First-principles data

Formula; Symmetry; Case; Method; Remark; Result; measured
Pd₂Te₂SeS; No. 4; neutral Vac(Pd) (site 1 of 2), 24-atom simulation cell, with respect to the elemental phases; r2SCAN+rVV10; -; formation energy E_f 1.57 eV; -
Au₈CuSn₂; No. 71; neutral Cᵢ, 33 atoms/cell; rev-vdW-DF2; -; density of states N(E) averaged over approximately EF ± 0.4 eV 0.311 states/eV per atom; -
In3Ga4P7; R3m; neutral Ga-on-P antisite (site 7 of 7), 42-atom cell; r2SCAN; doubtful; computed largest gap near EF 0.404 eV; -
CaY₂Pd; No. 123; -; r2SCAN; -; "a-axis length 3.561 Å; lattice parameter c 9.356 Å"; -
indium(III) phosphide (InP); -; (110) facet, slab thickness = 18.7 Å; HSE06; -; computed Eg^dir 1.663 eV; bulk InP (zincblende, F-43m): band gap = 1.42 eV (0 K)
TiTaNb₂Co₈; No. 115; Sc(Nb), substitution level 1/4; LDA; doubtful; total spin moment ms of the cell 0.002 μ_B; -
Ba₂Ca₄Bi₃F₂; No. 139; neutral Vac(Bi) (8-fold site), 33 atoms/cell; PBEsol; -; density of states N(E) averaged over approximately EF ± 0.4 eV 0.626 states/eV per atom; -
Li₇TaO₆; No. 146; Co(Li) (site 1 of 3), substitution level 1/14; MS-PBEl; -; "total spin moment ms of the cell 2 μ_B; maximum site-projected spin moment 1.939 μ_B"; -
MgCd₂SSe₂; No. 44; Bi(Se), substitution level 1/10; PBEsol; -; computed highest occupied to lowest unoccupied eigenvalue gap 0.079 eV; -
Mg₃Y₄Ir; No. 123; neutral Y(Ir), 32 atoms/cell; rev-vdW-DF2; -; density of states N(E) averaged over approximately EF ± 0.4 eV 0.951 states/eV per atom; -
Si2Se; -; neutral Se-on-Si antisite (next to 2 Se and 2 Si) in a sheet, 24-atom cell, Se-rich; LDA; doubtful: it includes the strain energy of another functional's geometry; formation energy E_f 1.53 eV; -
Mg₃In; No. 194; -; PBEsol; -; density of states N(E) averaged over approximately EF ± 0.4 eV 0.409 states/eV per atom; -